Sn4GeSe5 (I4) | r2SCAN+rVV10 | effective mass of holes in the a–b plane 0.22 m₀ | hole effective mass along [001] 0.35 m₀
tetragonal Zn4AsNBr2 (#82) | DFT (r2SCAN) | effective mass of holes in the a–b plane 0.76 m₀ | hole effective mass along [001] 1.4 m₀
monoclinic Rb2Sc2USe6 (#12) | r2SCAN+rVV10 | hole effective mass along [100] 3.5 m₀ | hole effective mass along the b axis 5.0 m₀
rhombohedral Cs3Lu2Cl9 (#167) | r2SCAN+rVV10 | effective mass of holes in the a–b plane 5.0 m₀ | hole effective mass along [001] 3.8 m₀